First-principles data

Q: What does r2SCAN meta-GGA give for LaCu₄ (space group I4/mmm, #139)?
A: The c-axis resistivity–mean free path product is 16.20 10⁻¹⁶ Ω m².

Task: estimate the DFT (PBEsol) result for AgAuSn₈ (space group C222, #21) (+2% biaxial strain in the (100) plane, other dimensions held).
Answer: lowest zone-center optical phonon frequency (negative if imaginary) 25.37 1/cm